{"compound": "HF attack in aqueous solution that breaks the Si–Si bond of the silicon model compound SiH3-SiH3", "system": "associative pathway, 6 additional explicit waters, etchant concentration 1 mol/L", "method": "ωB97M-V/SMD//B3LYP-D4", "remark": "this method missed its lab check", "Gibbs energy of the reactant complex relative to the separated reactants (25 °C) [kJ/mol]": 29.7, "Gibbs energy of the first transition state relative to the separated reactants (Si-F forms, 25 °C) [kJ/mol]": 81.0, "Gibbs energy of the intermediate relative to the separated reactants (adduct, 25 °C) [kJ/mol]": 70.4, "Gibbs energy of the second transition state relative to the separated reactants (Si-Si breaks and 2 H transfers, 25 °C) [kJ/mol]": 94.1, "Gibbs energy of the product complex relative to the separated reactants (25 °C) [kJ/mol]": -61.3}
{"compound": "MgO (magnesium oxide)", "space_group": "Fm-3m", "system": "cobalt substitutional on magnesium, charge 0, spin 3/2, about D2h symmetry, nucleus: Mg with 6 O at 2.09 to 2.10 Å, 4.21 Å from the atom with the most spin, mean of 6 alike", "method": "HSE06", "quadrupole coupling eQVzz/h of ²⁵Mg [MHz]": -0.30, "net spin on the atom (in its Voronoi cell) [electrons]": 0.003, "net s spin on the atom (in its PAW sphere) [electrons]": 0.001, "net p spin on the atom (in its PAW sphere) [electrons]": 0.001}
{"compound": "β-silicon nitride", "space_group": "P6_3/m", "system": "rhenium substitutional on silicon, charge +2, spin 1/2, about Cs symmetry, nucleus: Re with 4 N at 1.84 to 1.87 Å, part of the defect and with the most spin", "method": "HSE06", "net spin on the atom (in its Voronoi cell) [electrons]": 0.662, "net s spin on the atom (in its PAW sphere) [electrons]": 0.008, "net p spin on the atom (in its PAW sphere) [electrons]": 0.004, "net d spin on the atom (in its PAW sphere) [electrons]": 0.674}
{"compound": "amorphous indium-zinc oxide (2:1 In:Zn)", "system": "O atom (bonded to 1 In and 2 Zn; 3.90 Å from the defect) at an O vacancy (charge +2; the missing O was bonded to 3 In and 1 Zn; nearest metals In at 2.3 Å, Zn at 2.4 Å, In at 2.7 Å, In at 2.8 Å and In at 3.0 Å)", "method": "LAK on r2SCAN geometries", "remark": "such values missed their lab check; a learned potential made the glass; includes a lasting rearrangement of the glass; the sign means little, as η is near 1", "quadrupole coupling C_Q of ¹⁷O [MHz]": 2.05}
{"compound": "H interstitial in 3:1:2 (In:Hf:Zn) amorphous In-Hf-Zn oxide", "system": "sample #3, 145 atoms", "method": "HISS + transition-state theory with r2SCAN prefactors", "remark": "a learned potential made the glass; the activation energy is too high, to judge by measurements on In-Ga-Zn oxides", "log10 of the defect's diffusivity in cm²/s (at 100 °C, Fermi level at the conduction band minimum, with trapping at charge -1)": -19.5, "log10 of the defect's diffusivity in cm²/s (at 200 °C, Fermi level at the conduction band minimum, with trapping at charge -1)": -15.6, "log10 of the defect's diffusivity in cm²/s (at 300 °C, Fermi level at the conduction band minimum, with trapping at charge -1)": -13.1, "log10 of the defect's diffusivity in cm²/s (at 400 °C, Fermi level at the conduction band minimum, with trapping at charge -1)": -11.3}
{"compound": "(001)-oriented anatase TiO2 after surface hydroxylation (4.7 × 10¹⁴ terminal OH groups/cm²)", "system": "surface O atom (bonded to H and Ti, and to Al of the adsorbate; donating an H bond to O; level with the adsorbate-free surface's top heavy atom) beside intact adsorbed AlMe3, surface coverage 0.78 nm⁻²", "method": "PBEsol ΔSCF on r2SCAN+rVV10 geometries", "remark": "its lab check passed, but had no case like this; the real surface's full reconstruction is left out; at best metastable, as a reacted form is lower", "core-level O 1s binding energy (from the vacuum level of the adsorbate-free surface, calibrated to one measured line) [eV]": 536.82, "core-level O 1s binding-energy shift (relative to the substrate's own line) [eV]": 1.13}
{"compound": "6-cation-layer rutile (P42/mnm) TiO2(110) slab in vacuum", "system": "2×1 lateral cell (38 Å²), no adsorbates, 2 substitutional La at Ti sites and 1 V_O, dopants in the subsurface cation layer", "method": "r2SCAN+rVV10", "remark": "not checked against measurements", "solution energy (taking up hexagonal La2O3 and giving off rutile TiO2) [eV per La]": 0.557, "change on doping in the vacuum-level step (face near the dopants minus far face) [eV]": 0.03}
{"compound": "slab model of the tetragonal Hf0.5Zr0.5O2 (001) surface (P42/nmc, free-standing, 6 cation layers)", "system": "Miller indices referred to a 3.6 × 3.6 × 5.2 Å cell, alternating Hf and Zr planes, 1 O each replaced by 2 Cl per surface per 26 Å² cell", "method": "HSE06 on r2SCAN+rVV10 geometries", "remark": "not checked against measurements; the bare film is only metastable; it may have no barrier to the lower form; only metastable", "energy change from the bare film (per O replaced by 2 Cl, taking up HCl and giving off H2O, negative if favorable) [eV]": -0.113, "change in ionisation energy from the bare film (from the bulk band edge, mean of both faces) [eV]": 1.08}
{"compound": "amorphous indium germanium oxide (In:Ge = 5:1 in atomic ratio) with interstitial hydrogen", "system": "sample #6, 155 atoms", "method": "r2SCAN + transition-state theory", "remark": "a learned potential made the glass; the activation energy is too high, to judge by measurements on In-Ga-Zn oxides", "activation energy of the defect's diffusivity (charge +1, 100 to 400 °C) [eV]": 0.98, "log10 of the diffusivity's Arrhenius prefactor in cm²/s (charge +1, 100 to 400 °C)": -3.2}
{"compound": "WN (tungsten mononitride)", "space_group": "Pm-3m", "system": "sulfur hopping between interstitial positions, in its equilibrium configuration S kicks out a host N atom and occupies its site", "method": "RPBE on rescaled r2SCAN geometries", "remark": "not checked against measurements; the lowest interstitial has a host atom off its site, which may take a high barrier to reach; in the undisturbed crystal it would dissolve less, bind to vacancies more strongly and perhaps move faster; a lower path may have been missed", "migration barrier for diffusion in three dimensions (without zero-point energy) [eV]": 4.16, "migration barrier for diffusion in three dimensions (with zero-point energy from r2SCAN) [eV]": 4.14}
{"compound": "amorphous multicomponent oxide with In, Ga and Zn cations in a mole ratio of 2:1:1", "system": "Zn atom (bonded to 5 O; 3.93 Å from the defect) at an O vacancy (charge +2; the missing O was bonded to 3 In and 1 Zn; nearest metals In at 2.2 Å, In at 2.4 Å, In at 2.4 Å, Zn at 2.9 Å and Ga at 3.5 Å)", "method": "r2SCAN", "remark": "not checked against measurements; a learned potential made the glass; includes a lasting rearrangement of the glass; without the cell's charged background, about 0.2 eV higher per unit of positive charge; with the core hole its sign may differ", "initial-state Zn 1s binding-energy shift (relative to its element's mean in the defect-free film) [eV]": -0.65, "initial-state Zn 1s binding-energy shift (relative to the same atom without the defect) [eV]": -0.03}
{"compound": "H interstitial near the interface of pseudomorphic Al0.5Ga0.5N with GaN(0001)", "system": "5.1 Å into GaN from interface 2, N face (000-1) of GaN against Al0.5Ga0.5N, bonded to 1 N at charge +1 and to 3 Ga at charge -1", "method": "HISS", "remark": "one site in one model; a metastable level in HSE06; the same calculation in HSE06 missed its lab check", "transition level above valence band of GaN (0/-1) [eV]": 2.41}
{"compound": "SiHCl3 adsorbed on Si-terminated Mo3Si(110) precovered with 3.7 PF3 per nm²", "system": "1.35 nm² cell", "method": "optB88-vdW//rev-vdW-DF2", "remark": "the same calculation in rev-vdW-DF2 missed its lab check on clean surfaces; it binds differently on the clean surface", "change in adsorption energy from the clean surface (positive if weaker) [eV]": -0.17}
{"compound": "RuSi (ruthenium monosilicide)", "space_group": "Pm-3m", "system": "under uniaxial strain perpendicular to (111), in-plane lattice parameters fixed", "method": "r2SCAN", "longitudinal modulus (at small strain) [GPa]": 378}
{"compound": "amorphous InGaZnO4 generated with a cooling rate of 270 K/ps", "system": "O atom (neighbours Zn at 1.86 Å (which has 3 O), Ga at 1.92 Å (4 O), Zn at 2.14 Å (5 O), In at 2.27 Å (5 O); 3.47 Å from the defect) at an O vacancy (charge +2; the missing O was bonded to 1 In and 2 Zn; nearest metals Zn at 2.6 Å, Zn at 2.7 Å, In at 3.1 Å, Zn at 3.5 Å and Ga at 3.6 Å), spectrum broadened by 1 eV, photon energies calibrated using the experimental ZnO peak", "method": "LAK with a full core hole on r2SCAN geometries", "remark": "such values missed their lab check; a learned potential made the glass; includes a lasting rearrangement of the glass", "onset of the O K-edge absorption (where the cross-section reaches 0.25 Mb) [eV]": 531.92, "centroid of the O K-edge absorption (over 528 to 548 eV) [eV]": 538.42, "peak energy of the O K-edge absorption (1st of 3 peaks) [eV]": 533.5, "peak energy of the O K-edge absorption (2nd of 3 peaks) [eV]": 537.1, "peak energy of the O K-edge absorption (3rd of 3 peaks) [eV]": 545.1}
{"compound": "clean (0001) surface of ruthenium", "system": "F atom (bonded to Ta; F-Ta 1.88 Å) of intact adsorbed TaF5, surface coverage 0.99 nm⁻²", "method": "r2SCAN ΔSCF on r2SCAN+rVV10 geometries", "remark": "not checked against measurements; a charge-transfer final state, so the main line may lie higher", "core-level F 1s binding-energy shift (relative to F bonded to Ta in gaseous TaF5, a mean over 5 such atoms, after adding the adsorbate-free surface's work function) [eV]": -4.04, "final-state (screening) part of the F 1s shift (relative to F bonded to Ta in gaseous TaF5, a mean over 5 such atoms, after adding the adsorbate-free surface's work function) [eV]": -2.60}
{"compound": "α-cristobalite SiO2(101) with 4.9 single silanols per nm²", "system": "band of the Si-O stretch of OH bonded to Hf and Si (mixed with the torsion of OH bonded to Si; 2 modes per cell) at the reacting site before the step Hf-O-H* + Zr(NMe2)4 → Hf-O-Zr(NMe2)3* + HNMe2 (earlier: HfCl4 binds at O-H and loses Cl as HCl, then H2O replaces the grafted group's Cl with OH, releasing HCl (three times)), 1.6 nm² cell", "method": "r2SCAN+rVV10", "remark": "not checked against measurements", "infrared intensity (per cell, field normal to the surface) [km/mol]": 44}
{"compound": "amorphous In-Ga-Zn oxide (In:Ga:Zn = 4:1:1)", "system": "In atom (bonded to 4 O; to 6 O without the defect; 2.62 Å from the defect) at an O vacancy holding one H (charge +1; as H on metal; the missing O was bonded to 4 In; nearest metals In at 2.1 Å, In at 2.3 Å, In at 2.5 Å, In at 2.6 Å and Ga at 3.3 Å)", "method": "HSE06 on r2SCAN geometries", "remark": "such values missed their lab check, which had only other elements; a learned potential made the glass", "quadrupole coupling C_Q of ¹¹⁵In [MHz]": -264}
{"compound": "elementary step (CH3)2NNH2* → N(CH3)2* + NH2* over Mo(110) in the presence of 1.8 preadsorbed CH2CHCHCH2 species per nm²", "system": "A = 1.12 nm²", "method": "harmonic transition-state theory on rev-vdW-DF2", "remark": "this method missed its lab check on clean surfaces' barriers; the layer has a lower arrangement that the search missed; may be too fast, as any rise to the separated fragments isn't counted", "log10 of the forward rate constant in s⁻¹ (200 °C)": 12.4, "log10 of the forward rate constant in s⁻¹ (300 °C)": 12.7, "log10 of the forward rate constant in s⁻¹ (400 °C)": 12.8}
{"compound": "HfF4 in its bulk form", "space_group": "C2/c", "system": "etch reaction HfF4(s) + 2 H2O(g) → HfF2(OH)2(g) + 2 HF(g)", "method": "rev-vdW-DF2//r2SCAN+rVV10", "remark": "only r2SCAN+rVV10 has a lab check's verdict", "overall reaction energy per atom removed [eV]": 2.98}
{"compound": "ferroelectric orthorhombic hafnium oxide", "system": "fluorine substitutional on oxygen paired with a magnesium substitutional on hafnium, charge 0, spin 1/2, on the O site with 3 Hf at a mean 2.10 Å, about C1 symmetry, nucleus: O with 3 Hf at 2.02 to 2.21 Å, 2.6 Å from the atom with the most spin", "method": "HSE06", "remark": "this charge is never the stable one; the electron may be partly the host's own", "principal ¹⁷O hyperfine value (smallest in size) [MHz]": -1.12, "principal ¹⁷O hyperfine value (middle in size) [MHz]": -1.34, "principal ¹⁷O hyperfine value (largest in size) [MHz]": -35.5, "core-polarization part of the isotropic ¹⁷O hyperfine coupling [MHz]": 9.50}
{"compound": "slab of Ge(111) whose top-layer atoms are each capped with one H", "system": "etch step (*Ge)3GeCl + HCl(g) → (*Ge)2GeCl2 + *GeH (HCl breaking the Ge-Ge back bond), in-plane cell area of 1.25 nm²", "method": "RPBE//r2SCAN+rVV10", "remark": "not checked against measurements", "adsorption energy before reaction (negative if bound) [eV]": -0.02, "reaction energy (from the separated reactants to the product) [eV]": 1.07}
{"compound": "Ir at the coincidence interface of Cu(111) with bcc Ta(110)", "system": "lowest-energy site, 1 solute per 0.78 nm², 14:10 coincidence of surface cells, 10.2° rotation, Ta strained 3.1% and -2.7%", "method": "r2SCAN", "remark": "an idealized interface, with no sites tried inside the Ta", "shortest Ir-Ta distance from the solute [Å]": 2.55, "shortest Ir-Cu distance from the solute [Å]": 2.55, "Bader charge of the Ir solute [e]": -1.13, "Voronoi volume of the Ir solute [Å³]": 13.6}
{"compound": "adatom on Ni(111)", "system": "reaction NiCl2(PMe3)* → NiCl2(PMe3)(g) at the added Ni atom (originally bonded to 3 Ni), cell area 1.30 nm²", "method": "RPBE//r2SCAN+rVV10", "remark": "not checked against measurements; a state may be metastable; a structure isn't fully relaxed; another spin state is close in energy", "desorption energy of the etch product [eV]": 1.30}
{"compound": "non-polar orthorhombic (Pbcn) Hf0.5Zr0.5O2 with N on 3.12% of the anion sites and F on 3.12% of the anion sites", "system": "stress-free, one quasi-random Hf16Zr16O60N2F2 cell", "method": "r2SCAN+rVV10", "remark": "not checked against measurements", "calculated band gap (counting any defect levels) [eV]": 4.45}
{"compound": "c-boron nitride", "system": "iron in an interstitial position, net charge: -1, unpaired electrons: 1", "method": "r2SCAN", "on-site force constant of Fe (softest direction) [eV/Å²]": 30.6, "on-site force constant of Fe (intermediate direction) [eV/Å²]": 36.3, "on-site force constant of Fe (stiffest direction) [eV/Å²]": 74.5}
{"compound": "Bi-doped ZnO (P63mc, 1.39% of Zn sites substituted, 5.9×10²⁰ cm⁻³)", "system": "periodically repeated neutral dopants, lattice constants fixed at the undoped r2SCAN values, no SOC", "method": "LAK on r2SCAN geometries", "remark": "not checked against measurements", "shift on doping of the lowest level into which the conduction band edge splits [eV]": -1.678, "spectral weight of the lowest level into which the conduction band edge splits [%]": 11, "shift on doping of the second-lowest level into which the conduction band edge splits [eV]": 0.175, "spectral weight of the second-lowest level into which the conduction band edge splits [%]": 86}
{"compound": "bare W(110)", "system": "band of the antisymmetric W-C stretch of C bonded to O and three W (mixed with the skeletal bend at C bonded to O and three W; the lower in wavenumber of 2 such; one mode per cell) at the reacting site after the step Mo(CO)6 → Mo(CO)5* + CO*, 1.1 nm² cell", "method": "rev-vdW-DF2", "remark": "such values missed their lab check in r2SCAN+rVV10; the product may have lower forms", "harmonic wavenumber [cm-1]": 340}
{"compound": "θ-alumina", "system": "nitrogen substitutional on oxygen, O site in a shell of 3 Al, mean radius 1.83 Å, charge states +3 and +2 with net moments of 0 μB and 1 μB respectively", "method": "r2SCAN", "remark": "it has rearranged away from the named sites; the same atoms are lower as another defect; the carrier changes its orbital on the way; one vibration describes it poorly; one charge would lose its carrier to a band; such barriers missed their lab check, and real ones can be far lower", "classical capture barrier from the configuration-coordinate curves (hole capture at charge +2) [eV]": 1.37}
{"compound": "amorphous indium-gallium oxide (2:1 In:Ga)", "system": "In atom (bonded to 6 O; 2.77 Å from the defect) at interstitial H (charge -1; as a hydroxyl; nearest metals In at 2.6 Å, In at 2.8 Å, In at 2.8 Å, In at 2.8 Å and Ga at 2.8 Å)", "method": "r2SCAN", "remark": "not checked against measurements; a learned potential made the glass; metals trap two of the electrons, and in HSE06 such forms are almost never as stable as charge +1; includes a lasting rearrangement of the glass; without the cell's charged background, about 0.2 eV higher per unit of positive charge; with the core hole its sign may differ", "initial-state In 1s binding-energy shift (relative to its element's mean in the defect-free film) [eV]": -0.37, "initial-state In 1s binding-energy shift (relative to the same atom without the defect) [eV]": 0.17}
{"compound": "amorphous indium-gallium oxide (1:5 In:Ga)", "system": "Ga atom (with a share of the trapped electrons; neighbours O at 1.86, 1.95 and 1.97 Å; nearest metal In at 2.62 Å; 1.04 Å from the defect) at an O vacancy (charge 0; the missing O was bonded to 2 In and 2 Ga; nearest metals Ga at 1.0 Å, Ga at 2.2 Å, In at 2.2 Å, In at 2.8 Å and Ga at 3.2 Å)", "method": "HSE06 on r2SCAN geometries", "remark": "such values missed their lab check; a learned potential made the glass", "quadrupole coupling C_Q of ⁷¹Ga [MHz]": -18.8, "field-gradient asymmetry η": 0.88}
{"compound": "Re on Mo's site beside O on Te's site in free-standing monolayer 2H-MoTe2", "method": "HSE06", "most stable charge with Fermi level in mid gap [e]": 0.00, "highest stable charge [e]": 1, "lowest stable charge [e]": -1}